Simulation summary

According to isotropic Eliashberg theory in PBEsol, BeCaSi (space group P-6m2, No. 187) has a superconducting Tc within the isotropic approximation to Eliashberg theory of 0.3 K.
According to isotropic Eliashberg theory in PBEsol, NiCuAl3 (space group P3m1) has a superconducting Tc within the isotropic approximation to Eliashberg theory of 0.0 K.
According to isotropic Eliashberg theory in PBEsol, fluorite-type RhH2 has a superconducting Tc within the isotropic approximation to Eliashberg theory of 0.0 K.
According to isotropic Eliashberg theory in PBEsol, B2 Mg0.5Hg0.5 has a superconducting Tc within the isotropic approximation to Eliashberg theory of 0.7 K. Experiment gives it a superconducting temperature of 1.4 K (B2, CsCl type).
According to isotropic Eliashberg theory in PBEsol, Zn2ZrSc (space group Fm-3m, No. 225) has a superconducting Tc within the isotropic approximation to Eliashberg theory of 0.5 K.
According to isotropic Eliashberg theory in PBEsol, LiZrOsSn (space group F-43m) has a superconducting Tc within the isotropic approximation to Eliashberg theory of 4.5 K.
At the isotropic Eliashberg theory in PBEsol level, W2Si (space group I4/mcm, No. 140) shows a superconducting Tc within the isotropic approximation to Eliashberg theory of 2.1 K.
According to isotropic Eliashberg theory in PBEsol, InAgSe2 (space group R-3m, No. 166) has a superconducting Tc within the isotropic approximation to Eliashberg theory of 3.6 K.
According to isotropic Eliashberg theory in PBEsol, PtIrCsAs2 (space group I-4m2, No. 119) has a superconducting Tc within the isotropic approximation to Eliashberg theory of 4.3 K.
According to isotropic Eliashberg theory in r2SCAN, PtNb2Se6 (space group C2/m, No. 12) has a superconducting Tc within the isotropic approximation to Eliashberg theory of 1.6 K.
At the isotropic Eliashberg theory in PBEsol level, Rh3Y2Si (space group R-3m, No. 166) shows a superconducting Tc within the isotropic approximation to Eliashberg theory of 0.6 K.
According to isotropic Eliashberg theory in r2SCAN, Ru4TcNb4Y (space group R-3m, No. 166) has a superconducting Tc within the isotropic approximation to Eliashberg theory of 12.4 K.